Compound & Symmetry & Method & Remark & Electronic contribution to the thermal conductivity at 600 K (DMFT) [W/m-K] \\
\hline
MnFeSi2 & P2_1 & r²SCAN+DMFT at 600 K with a fixed double counting & with mostly assumed scattering & 5.97 \\
CsCl-type iron monosilicide & - & r²SCAN+DMFT at 600 K with a fixed double counting & with mostly assumed scattering & 20.7 \\